Computed values

r2SCAN with spin–orbit coupling run on RbLaNb2O7 (space group Imma, #74), electrons finished: absolute Seebeck coefficient S(T = 300 K) at doping level N = 1e+18 cm⁻³ = -549 uV/K, absolute Seebeck coefficient S(T = 300 K) at doping level N = 1e+19 cm⁻³ = -351 uV/K, absolute Seebeck coefficient S(T = 300 K) at doping level N = 1e+20 cm⁻³ = -154 uV/K, absolute Seebeck coefficient S(T = 300 K) at doping level N = 1e+21 cm⁻³ = -22 uV/K
r2SCAN meta-GGA run on Ba4IrO6 (space group R-3c, #167) finished: one-dimensional rms displacement of Ba atoms at 0 K = 0.037 Å, one-dimensional rms displacement of Ir atoms at 0 K = 0.028 Å, one-dimensional rms displacement of O atoms at 0 K = 0.060 Å
r2SCAN meta-GGA run on InNbB2O6 (space group Pmn21, #31) finished: powder d_eff = 3.53 pm/V, largest second-harmonic generation d coefficient for all-parallel polarisations = 6.27 pm/V, nonlinear optical Miller delta δM = 0.137 pm/V
r2SCAN meta-GGA run on Ce4O4S3 (space group Pbam, #55), 600 K finished: third-order force as a percentage of the second-order force for classical thermal displacements = 21, % of heat-carrying phonon scattering from 4ph processes = 9, 100 × κC/(κP + κC) = 27
r2SCAN+rVV10 run on InCl3 (space group C2/m, #12) finished: In–Cl nearest-neighbor distance = 2.53 Å
r2SCAN meta-GGA run on Ga5P3Se2S (space group Pmm2, #25), 600 K finished: median mean free path of heat-carrying phonons = 73 nm, median speed of heat-carrying phonons = 2.4 km/s, thermal-conductivity-weighted median phonon lifetime = 29 ps
r2SCAN+U and HSE06 run on Ba2YWO6 (space group C2/m, #12) finished: highest polar LO phonon frequency = 748 cm-1
r2SCAN+rVV10 run on CdAl4Sb4S (space group R3m), at 600 K finished: median mean free path of heat-carrying phonons = 43 nm, median speed of heat-carrying phonons = 2.3 km/s, thermal-conductivity-weighted median phonon lifetime = 18 ps
r2SCAN meta-GGA run on MgCN2 (space group R-3m, #166) finished: cV(298 K) = 0.991 J/(g K)
r2SCAN+rVV10 and r2SCAN run on La3YS6 (space group R-3) finished: centre of the most intense infrared absorption band = 204 cm-1, IR intensity of the most intense mode = 1514 km/mol, IR intensity summed over all modes = 5417 km/mol, highest polar LO phonon frequency = 338 cm-1
HSE06 with spin–orbit coupling run on AuAsTe (space group Pca21, #29) finished: undoped thermopower at 600 K with ∇T along a = 26 uV/K, undoped thermopower at 900 K with ∇T along a = 41 uV/K, intrinsic Seebeck coefficient along the b axis at 600 K = -169 uV/K, intrinsic Seebeck coefficient along the b axis at 900 K = -177 uV/K, Seebeck tensor component Scc at 600 K without doping = -275 uV/K, Seebeck tensor component Scc at 900 K without doping = -176 uV/K
r2SCAN+rVV10 and r2SCAN run on Sb2SeS2 (space group R-3m) finished: centre of the most intense infrared absorption band = 59 cm-1, IR intensity of the most intense mode = 4505 km/mol, IR intensity summed over all modes = 5751 km/mol, highest polar LO phonon frequency = 258 cm-1
r2SCAN meta-GGA run on SrTeO4 (space group Pbcn, #60), 600 K finished: 50% quantile of the κL-weighted phonon frequency distribution = 50 cm-1, 90% quantile of the κL-weighted phonon frequency distribution = 272 cm-1
r2SCAN meta-GGA run on X1-Lu2SiO5 finished: electron–LO-phonon coupling constant αe = 2.06, e⁻ polaron binding energy = 136 meV, electron polaron effective mass = 0.71 m₀, ⟨ħω_LO⟩ = 64 meV
r2SCAN+rVV10 run on FeVSe2 (space group P-4m2, #115), 600 K (remark: metallic, and in good metals electrons carry most of the heat; the lattice part leaves out scattering by electrons, so may be too high) finished: lattice thermal conductivity along the a axis = 6.4 W/(m K), κ_lat (b axis) = 6.4 W/(m K), lattice part of the thermal conductivity along c = 0.92 W/(m K)
r2SCAN+U run on BaMn(BO3)2 (space group R-3) finished: cV(298 K) = 0.510 J/(g K)